Computed values

When ordered Mg₀.₅Cd₀.₂₅Hg₀.₂₅S₀.₅Se₀.₅ (Pmm2, No. 25) (under biaxial strain of +3% in the (010) plane, other dimensions fixed) is calculated with LDA, the strain energy Es is 16.64 meV atom⁻¹ and the mean in-plane normal stress in the tension-positive convention is 3.491 GPa.
When Ga₄AlP₂N₂Sb (Imm2, No. 44) is calculated with PET-MAD-S 1.6 (machine-learned potential), the Hill-averaged shear modulus GH is 56.20 GPa, the isotropic Young's modulus in the Voigt–Reuss–Hill (VRH) scheme is 141.6 GPa, the maximum zone-centre vibrational frequency of the computational cell is 638.0 cm-1, the VRH Poisson's ratio is 0.260, the isotropic aggregate VP is 5.898 km s⁻¹ and the polycrystalline transverse sound velocity is 3.361 km s⁻¹.